Calculated properties

According to HISS, an O vacancy in amorphous In-Ga-Zn oxide (In:Ga:Zn = 2:3:1) (mean over samples) (remark: a learned potential made the glass; not checked against measurements) has a long-range migration barrier from the deepest site (charge +2) of 1.65 eV.